- amorphous SiO₂ with a surface OH density of 4.1 nm⁻², band of the Si-O stretch of OH bonded to Si (mixed with the motion of the slab's own bonds; bend of OH bonded to Si; the higher in wavenumber of 2 such; 2 modes per cell) at the reacting site before the step O-H* + O-SiMe2(NMe2)* → (O)2SiMe2* + HNMe2 (earlier: SiMe2(NMe2)2 binds at O-H and loses NMe2 as HNMe2), slab model with a cell area of 1.5 nm²: PBEsol (remark: one small patch, and a learned potential made the glass) mean length of the stretching bonds 1.606 Å
- bare TiN(100), (diethylamino)trimethylsilane adsorbed, 1.16 nm² cell: r2SCAN+rVV10 shortest distance from the molecule's H to the surface's Ti 2.38 Å, net Bader charge of the adsorbed molecule -0.08 e
- a-HfO₂ (6.7 OH/nm²), HfI4 adsorbed on a full inhibitor layer of ethanol (bound by EtOH + OH* → C2H5O* + H2O; 5.9 per nm²), less one molecule per cell,, in-plane cell area 1.19 nm², pressure of the gas 10 Pa: transition-state theory on ωB97M-V//r2SCAN+rVV10 (remark: not checked against measurements; one patch of a glass that a learned potential made; with estimated vibrations) log10 of the equilibrium fractional coverage by the intact molecule, ignoring reactions (250 °C) -6.0
- zinc sulphide (ZnS) (space group F4̄3m), glide on (111) with slip vector 1/6[112̄], glide set, 3% compressive strain normal to the slip plane, including the work done against the constant normal stress: PBEsol on r2SCAN geometries (remark: not checked against measurements) unstable stacking fault energy (relaxed only along the normal) 932 mJ/m², fault energy after the whole slip (relaxed only along the normal) 22.0 mJ/m²
- bare (0001) face of ruthenium, reaction [C5H14NSi]* + HfCp(NMe2)3 → NMe2* + [C5H14NSi]Hf(C5H5)(NMe2)2* (HfCp(NMe2)3 = (cyclopentadienyl)tris(dimethylamido)hafnium) at a full inhibitor layer of (dimethylamino)trimethylsilane (bound by SiMe3(NMe2) → SiC5H14N* + ½ H2; 1.9 per nm²), in-plane cell area 1.57 nm², pressure of the gas 10 Pa: transition-state theory on r2SCAN+rVV10 (remark: not checked against measurements; from a constrained structure, not a true saddle; the final products' energy is unknown; with estimated vibrations) log10 of the net rate per site in s⁻¹, ignoring competing reactions (150 °C) -34.5, log10 of the net rate per site in s⁻¹, ignoring competing reactions (250 °C) -29.2, log10 of the net rate per site in s⁻¹, ignoring competing reactions (350 °C) -25.6
- 4H-SiC(0001), with one H on each top Si atom, after adsorbing 2.0 H per nm², removal of one surface atom as SiH4(g), in-plane supercell area: 0.98 nm2: HSE06//r2SCAN+rVV10 (remark: not checked against measurements; a rebuilt layer, which a real surface needn't reach; an upper bound; on the hexagonally stacked one of this polytype's two terraces) removal energy (at the easiest site found, with any ligands taken from the surface) 5.60 eV
- silicon (Si), Zn at a substitutional site, charge -1, spin 1/2, about Cs symmetry, nucleus: Si with 4 Si at 2.35 to 2.36 Å, 3.8 Å from the atom with the most spin: PBEsol on HSE06 geometries net spin on the atom (in its Voronoi cell) 0.026 electrons
- amorphous In-Ga oxide (In:Ga = 3:1), O atom (bonded to 3 Ga; 3.70 Å from the defect) at interstitial H (charge -1; as a hydroxyl; nearest metals In at 2.6 Å, Ga at 2.6 Å, In at 2.8 Å, In at 2.8 Å and In at 3.1 Å): LAK on r2SCAN geometries (remark: such values missed their lab check; a learned potential made the glass; it may ionize in a larger cell; metals trap two of the electrons, and in HSE06 such forms are almost never as stable as charge +1; includes a lasting rearrangement of the glass) quadrupole coupling C_Q of ¹⁷O 4.56 MHz
- a-Al₂O₃ with surface OH (rearranged structure) after OH → Br exchange at 3.6 sites/nm², in-plane supercell area: 1.11 nm2: r2SCAN+rVV10 (remark: a rebuilt layer, which a real surface needn't reach; from a provisional projection; one patch of a glass that a learned potential made) mean ICOHP of the intact back bonds to O before the modification (surface Al bonded to 1 Br of the added atoms) -5.59 eV, mean ICOHP of the intact back bonds to O after the modification (surface Al bonded to 1 Br of the added atoms) -5.03 eV
- gas-phase reaction Ru(allyl)2(CO)2 → Ru(allyl)(CO)2 + allyl: a collision-limit estimate on PBE0-D3(BJ) (remark: not checked against measurements) log10 of an upper bound on the high-pressure rate constant in s⁻¹ (200 °C) -4.4, log10 of an upper bound on the high-pressure rate constant in s⁻¹ (300 °C) -0.1, log10 of an upper bound on the high-pressure rate constant in s⁻¹ (400 °C) 3.0
- Al(Me-amd)(C₂H₅)₂* dissociation into Al(Me-amd)(C₂H₅)* and C₂H₅* on Al/Ir-terminated IrAl(110), Me-amd: N,N'-dimethylacetamidinate: harmonic transition-state theory on RPBE//rev-vdW-DF2 log10 of the forward rate constant in s⁻¹ (200 °C) 13.0, log10 of the forward rate constant in s⁻¹ (300 °C) 13.1, log10 of the forward rate constant in s⁻¹ (400 °C) 13.1, log10 of the backward rate constant in s⁻¹ (300 °C, per site at unit coverages) 8.2, log10 of the reaction probability per collision from the gas (300 °C) -9.6
- PCl3 adsorbed on bare monoclinic ZrO2(-111), coverage 0.75 per nm², reacted: split into PCl2 (on O and Zr) and Cl (on Zr), 1 P-Cl bond opened: rev-vdW-DF2//r2SCAN+rVV10 (remark: not checked against measurements; other products may be lower) reactive adsorption energy from the gas (negative if exothermic) -2.66 eV